{"formula": "Hg6S5Se", "sg": "C2/m", "xc": "PBE", "average Hg-site bond length (6 nearest neighbors) [Å]": 2.811}
{"formula": "monoclinic Hg2Si2S3Te3", "sg": "C2/m, monoclinic", "xc": "rev-vdW-DF2", "average Hg-site bond length (6 nearest neighbors) [Å]": 2.955}
{"formula": "monoclinic HgNSe3", "sg": "C2/m, monoclinic", "xc": "PBE+D3(BJ)", "average Hg-site bond length (6 nearest neighbors) [Å]": 2.899}